Calculated properties

Se on the Cl site (Se_Cl) (site 2 of 3) in Cs₆Cl₅Br (Cmmm) (20% Se) was studied in hybrid DFT (HSE06) (remark: doubtful: the k-mesh, or the interpolation on it, may be too coarse), where its calculated widest gap in the density of states around E_F equals 3.963 eV, its calculated energy of the lowest unoccupied state relative to the highest occupied state equals 0.000 eV, its total spin moment m_s of the cell equals 0.333 μB and its highest spin magnetic moment among all atomic sites equals 0.182 μB.

A freestanding sheet of Ge₂Sb₂S₅ (P3̄m1) (2 layers) was studied in DFT (LDA), where its calculated smallest valence-to-conduction band gap at the same k-point equals 0.397 eV.

Within DFT (r2SCAN), Ga substituting for Si (next to 2 Ge and 2 Si) in Ge7Si5 (C2) (10% Ga) is found to have a lattice constant a of 12.47 Å, a unit-cell parameter b of 5.575 Å, a c lattice constant of 7.897 Å, an average distance from the dopant site to its 4 nearest neighbors of 2.413 Å and a relative change in volume per atom of 0.642 %.

Al on the Sn site (Al_Sn) (next to 4 Ge) in SnGeSi (P3m1) (1 in 8) was studied in DFT-PBEsol (remark: doubtful), where its substitutional energy equals -0.12 eV.

Within DFT-PBEsol, the (11-20) surface of Na3LiS4 (P-6m2) (4.3 Å film) is found to have a mean nearest-neighbour (NN) spacing of 2.377 Å, a z_max − z_min of the slab's atomic positions of 2.521 Å and a shortest interatomic distance of 2.147 Å.

A neutral O interstitial in Na2CuF4 (P21/c) (28-atom cell) was studied in hybrid DFT (HSE06) (remark: doubtful), where its calculated widest gap in the density of states around E_F equals 1.853 eV.

a (100)-oriented IrCoNiSi₆ surface (I4mm) (5.8 Å film) was studied in SevenNet-l3i5 (machine-learned potential), where its E_surf equals 1.41 J/m2.

a (110)-oriented HfTiN₂ surface (P4/mmm) (8.8 Å film) was studied in DFT-PBEsol, where its E_surf equals 1.61 J/m2.

A freestanding sheet of WMoSe₄ (Pmmn) (2 layers) was studied in PBE+D3(BJ), where its m_h* (harmonic average over directions) equals 1.240 m₀.

Within PET-OMAD-S (machine-learned potential), a neutral Se vacancy (V_Se) (3-fold site) in lacunar spinel GaTa₄Se₈ (26-atom cell, from the pure elements) is found to have a defect formation energy of 3.50 eV.

a (010)-oriented Hg₂SSe surface (Cm) (4.3 Å film) was studied in DFT-PBEsol, where its VBM depth below vacuum equals 5.53 eV.

Within MACE-MPA-0 (machine-learned potential), a (101̄0)-oriented 2H-AlN surface (10.8 Å film) is found to have an E_surf of 2.01 J/m2.

wurtzite-stannite MgCu₂SiSe₄ was studied in MACE-MPA-0 (machine-learned potential), where its formation energy from the elements equals -0.54 eV per atom.

a (112̄0)-oriented YAlO₃ surface (R3̄c) (5.3 Å film) was studied in WC (remark: doubtful: it includes the strain energy of another functional's geometry), where its E_surf equals 1.47 J/m2.

Within PBE+D3(BJ), Hf₂TeSe₃ (P3m1) is found to have a density ρ of 7.908 g/cm³, a mean nearest-neighbour (NN) spacing of 2.698 Å, a lattice constant a of 3.742 Å, a c lattice constant of 12.49 Å, an average distance from Se to its 3 nearest neighbors of 2.664 Å and an average distance from Te to its 3 nearest neighbors of 2.878 Å.

The (010) surface of Ca2PbO4 (Pbam) (5.0 Å film) was studied in DFT-PBE, where its E_surf equals 1.02 J/m2.

Within DFT-PBEsol, a freestanding sheet of SnPtSe₃S (remark: doubtful) is found to have a VBM depth below vacuum of 5.51 eV.

a (112̄0)-oriented WC-type WN surface (8.5 Å film) was studied in LDA+SOC, where its work function equals 4.78 eV. When WN (phase not stated) is measured, the work function is 5 eV.

A sheet of 3R-MoSe2 (R3m) (5 layers) was studied in HSE06@PBE (remark: doubtful), where its CBM depth below vacuum equals 3.62 eV.

a (101̄0)-oriented wurtzite GaSb surface (11.2 Å film) was studied in DFT-PBEsol, where its mean nearest-neighbour (NN) spacing equals 2.616 Å, its z_max − z_min of the slab's atomic positions equals 9.290 Å and its shortest interatomic distance equals 2.570 Å.

YGa₃Sc₆N₁₀ (Pm) was studied in PET-MAD-S 1.6 (machine-learned potential), where its volume per atom equals 11.2 Å³ per atom.

Within HSEsol, a (112̄0)-oriented Sn₂GeSi surface (R3m) (8.6 Å film, hydrogen-capped) is found to have a CBM depth below vacuum of 3.41 eV.

Within PBE0@PBE, a freestanding sheet of Bi₃SbTe₆ (Cm) (2 layers) (remark: doubtful) is found to have a VBM depth below vacuum of 5.54 eV.

Within PET-OMat-S (machine-learned potential), neutral interstitial Si (Siᵢ) in Si₃C₂Ge (P3m1) (24-atom cell, from the pure elements) is found to have a defect formation energy of 2.08 eV.